r2SCAN+rVV10 gives monoclinic NaTcCl$_{5}$ (space group C2/c, No. 15) a Bader partial charge averaged over Na sites of 0.90 e, a Bader partial charge averaged over Tc sites of 1.71 e and a Bader partial charge averaged over Cl sites of -0.52 e.
DFT-r2SCAN predicts that tetragonal Sc$_{4}$RuAu$_{3}$ (space group P4/mmm, No. 123) has a Bader partial charge averaged over Sc sites of 1.61 e, a Bader partial charge averaged over Ru sites of -1.69 e and a Bader partial charge averaged over Au sites of -1.59 e.
DFT-r2SCAN gives VO2F (space group Cc) a Bader partial charge averaged over V sites of 2.38 e, a Bader partial charge averaged over O sites of -0.84 e and a Bader partial charge averaged over F sites of -0.69 e.
DFT-r2SCAN gives tetragonal PaRuPH (space group P4/nmm, No. 129) a Bader partial charge averaged over Pa sites of 1.77 e, a Bader partial charge averaged over Ru sites of -0.32 e, a Bader partial charge averaged over P sites of -0.83 e and a Bader partial charge averaged over H sites of -0.62 e.
DFT-r2SCAN predicts that RbK2GdV2O8 (space group P-3m1) has a Bader partial charge averaged over Rb sites of 0.89 e, a Bader partial charge averaged over K sites of 0.86 e, a Bader partial charge averaged over Gd sites of 2.21 e, a Bader partial charge averaged over V sites of 2.24 e and a Bader partial charge averaged over O sites of -1.16 e.
DFT-r2SCAN predicts that tetragonal CePu$_{4}$Co$_{3}$ (space group P4/mbm, No. 127) has a Bader partial charge averaged over Ce sites of 0.59 e, a Bader partial charge averaged over Pu sites of 0.69 e and a Bader partial charge averaged over Co sites of -1.12 e.
r2SCAN+rVV10 predicts that triclinic In$_{2}$(C$_{2}$O$_{4}$)(SeO$_{3}$)$_{2}$·4H$_{2}$O (space group P-1, No. 2) has a Bader partial charge averaged over In sites of 2.08 e, a Bader partial charge averaged over H sites of 0.64 e, a Bader partial charge averaged over C sites of 1.75 e, a Bader partial charge averaged over Se sites of 2.12 e and a Bader partial charge averaged over O sites of -1.22 e.
DFT-r2SCAN gives orthorhombic Ag$_{2}$MnSbS$_{4}$ (space group Pmn2$_{1}$, No. 31) a Bader partial charge averaged over Ag sites of 0.44 e, a Bader partial charge averaged over Mn sites of 1.22 e, a Bader partial charge averaged over Sb sites of 1.34 e and a Bader partial charge averaged over S sites of -0.86 e.
DFT-r2SCAN predicts that rhombohedral Ti$_{2}$Rh$_{3}$Sn$_{2}$ (space group R3m, No. 160) has a Bader partial charge averaged over Ti sites of 1.48 e, a Bader partial charge averaged over Rh sites of -1.16 e and a Bader partial charge averaged over Sn sites of 0.27 e.
DFT-r2SCAN predicts that tetragonal ScPdCuAu (space group I-4m2, No. 119) has a Bader partial charge averaged over Sc sites of 1.65 e, a Bader partial charge averaged over Pd sites of -0.60 e, a Bader partial charge averaged over Cu sites of -0.12 e and a Bader partial charge averaged over Au sites of -0.92 e.
DFT-r2SCAN gives orthorhombic SrMg$_{6}$Ni$_{6}$ (space group Immm, No. 71) a Bader partial charge averaged over Sr sites of 1.15 e, a Bader partial charge averaged over Mg sites of 1.41 e and a Bader partial charge averaged over Ni sites of -1.60 e.
DFT-r2SCAN predicts that monoclinic LiSeF$_{5}$ (space group Cc, No. 9) has a Bader partial charge averaged over Li sites of 0.92 e, a Bader partial charge averaged over Se sites of 2.46 e and a Bader partial charge averaged over F sites of -0.68 e.
r2SCAN+U+rVV10 gives monoclinic CuGa$_{2}$(SeO$_{3}$)$_{4}$ (space group P2$_{1}$/c, No. 14) a Bader partial charge averaged over Cu sites of 1.29 e, a Bader partial charge averaged over Ga sites of 2.06 e, a Bader partial charge averaged over Se sites of 2.10 e and a Bader partial charge averaged over O sites of -1.15 e.
r2SCAN+rVV10 predicts that rhombohedral Tl$_{4}$Ce$_{3}$MnSe$_{8}$ (space group R-3m, No. 166) has a Bader partial charge averaged over Tl sites of 0.56 e, a Bader partial charge averaged over Ce sites of 1.82 e, a Bader partial charge averaged over Mn sites of 1.20 e and a Bader partial charge averaged over Se sites of -1.11 e.
r2SCAN+rVV10 gives Rb3La3US8 (space group R-3m) a Bader partial charge averaged over Rb sites of 0.81 e, a Bader partial charge averaged over La sites of 1.93 e, a Bader partial charge averaged over U sites of 2.14 e and a Bader partial charge averaged over S sites of -1.30 e.
DFT-r2SCAN predicts that tetragonal Sc$_{2}$TeO$_{6}$ (scandium tellurate) (space group P4$_{2}$/mnm, No. 136) has a Bader partial charge averaged over Sc sites of 2.16 e, a Bader partial charge averaged over Te sites of 3.49 e and a Bader partial charge averaged over O sites of -1.30 e.